substrate-free alpha-Al2O3 film (R-3c corundum) with (01-12) orientation and 8 layers of cations, top and bottom surfaces each with 1 × (3 O removed, 2 N put in their place) per 24 Å² in-plane cell, indices in the 4.8 × 4.8 × 13.0 Å basis by r²SCAN+rVV10 (remark: not checked against measurements) -> Δd_1,2/d_bulk (cation layers counted from the surface, average of both surfaces) -5.1 %, Δd_2,3/d_bulk (cation layers counted from the surface, average of both surfaces) -3.3 %, Δd_3,4/d_bulk (cation layers counted from the surface, average of both surfaces) 2.7 %, Δd_4,5/d_bulk (cation layers counted from the surface, average of both surfaces) -0.6 %
monoclinic O2Zr, tantalum–gallium complex (Ta_Zr–Ga_Zr), ground-state configuration in each charge state by HSE06 (remark: the supercell may bias an open shell's anisotropy; not checked against measurements) -> sensitivity of the defect formation energy to biaxial tensile strain in the (001) plane, charge state -1, electron chemical potential at the VBM 154 meV/%, ∂E_form/∂ε for [100] uniaxial loading with free lateral relaxation, tensile strain positive, charge -1, Fermi energy at the VBM -5 meV/%